Calculated properties

K₃La₂PmTe₆ (potassium lanthanum promethium telluride) [C2/m] was studied in r2SCAN+rVV10, where its formation energy equals -1.72 eV/atom.
BaNp(PO4)2 [C2/c] was studied in r2SCAN+U, where its formation energy equals -3.15 eV/atom.
YAc(AsO4)2 [I-4] was studied in r2SCAN meta-GGA, where its formation energy equals -2.58 eV/atom.
Tl2TcI4Br2 [C2/m] was studied in r2SCAN+rVV10, where its formation energy equals -0.58 eV/atom.
Within r2SCAN+U+rVV10, VTl₂Br₄F₂ [I4/mmm] is found to have a formation energy of -1.51 eV/atom.
Within r2SCAN meta-GGA, the Ca-Ag-Ga compound CaAgGa₆ [P4/mmm] is found to have a formation energy of -0.25 eV/atom.
Within r2SCAN meta-GGA, MnFeIrAl [F-43m] is found to have a formation energy of -0.45 eV/atom.
Within r2SCAN+rVV10, SnLa₄SbO [Cmcm] is found to have a formation energy of -1.65 eV/atom.
Within r2SCAN meta-GGA, the Cr-Ir compound Cr₂Ir [Fd3̄m] is found to have a formation energy of 0.05 eV/atom.
Within r2SCAN+rVV10, MgSn2As2 [R-3m] is found to have a formation energy of -0.28 eV/atom.
SrNpTiO₆ (strontium neptunium titanium oxide) [P3̄1c] was studied in r2SCAN+U, where its formation energy equals -3.20 eV/atom.
TiLaSiO₅ [C2/c] was studied in r2SCAN+U, where its formation energy equals -3.47 eV/atom.